Computed values

r²SCAN gives the (10-12) surface of Hf3Ti2Ge3 in P63/mcm a vacuum work function of 4.03 eV.
r²SCAN+rVV10 predicts that a (001)-oriented tetragonal ZrGeTe surface in P4/nmm has a vacuum work function of 4.82 eV.
r²SCAN predicts that a (20$\bar{1}$)-oriented monoclinic PdCuS$_{2}$ surface in C2/m has a vacuum work function of 6.08 eV.
r²SCAN gives a (100)-oriented monoclinic RuNiTh$_{2}$ surface in P2$_{1}$/m (spin polarization neglected) a vacuum work function of 2.76 eV.
r²SCAN predicts that a (01$\bar{1}$5)-oriented rhombohedral Al$_{7}$Cu$_{2}$Y$_{3}$ surface in R$\bar{3}$m has a vacuum work function of 3.65 eV.
r²SCAN predicts that a (0001)-oriented hexagonal Er$_{5}$Si$_{3}$ surface in P6$_{3}$/mcm has a vacuum work function of 2.48 eV.
r²SCAN+rVV10 gives a (10$\bar{1}$1)-oriented rhombohedral NiB$_{4}$ surface in R$\bar{3}$m (spin polarization neglected) a vacuum work function of 5.80 eV.
r²SCAN+rVV10 predicts that a (101)-oriented tetragonal In$_{4}$La$_{3}$Ge surface in I4/mcm has a vacuum work function of 3.59 eV.
r²SCAN predicts that a (100)-oriented orthorhombic Al$_{6}$Ni$_{5}$ surface in Immm (spin polarization neglected) has a vacuum work function of 4.81 eV.
r²SCAN gives a (101)-oriented monoclinic Cr$_{2}$Ti$_{2}$C$_{3}$ surface in C2/m a vacuum work function of 4.16 eV.
r²SCAN predicts that a (10$\bar{1}$0)-oriented hexagonal AlHf$_{3}$ surface in P6$_{3}$/mmc has a vacuum work function of 3.48 eV.
r²SCAN+rVV10 gives the (100) surface of CaB4 in P4/mbm a vacuum work function of 3.69 eV.
r²SCAN gives a (101)-oriented orthorhombic V$_{3}$TiC surface in Pnma a vacuum work function of 3.71 eV.
r²SCAN+rVV10 predicts that a (10$\bar{1}$)-oriented monoclinic GaY$_{6}$Te$_{3}$Se$_{2}$ surface in C2/m has a vacuum work function of 3.10 eV.
r²SCAN gives the (123) surface of Mg3Zn3Ga8 in Immm a vacuum work function of 4.15 eV.
r²SCAN gives the (10-13) surface of ScNbN2 in P63/mmc a vacuum work function of 2.94 eV.